Calculated properties

Task: estimate the PET-OMat-S+D3(BJ) (machine-learned potential) result for ordered Hf<sub>0.25</sub>Zr<sub>0.25</sub>Ti<sub>0.5</sub>O<sub>2</sub> (space group Imm2, no. 44).
Answer: energy of mixing from HfTiO4 and ZrTiO4 in the I41md structure 0.446 meV/atom